Calculated properties

## Na2BaH3I (space group I4mm)
rev-vdW-DF2 results
average volume per atom: 21.8 Å^3/atom

## NaCuZrSe3 (space group Pnma)
a calculation of effective masses (r2SCAN on HSE06's structure, without spin-orbit coupling) results
average effective mass of the heavier carrier (r2SCAN): 0.98 mₑ

## TiCo2Zn (space group Fm-3m)
r2SCAN results
net magnetization: 0.00 Bohr magnetons per atom

## TiTaAl6 (space group P4/mmm)
r2SCAN results
line resistivity at 8 nm linewidth and 300 K (square cross-section, r2SCAN): 48.0 uOhm cm
electronic thermal conductivity at 300 K: 46 W/m·K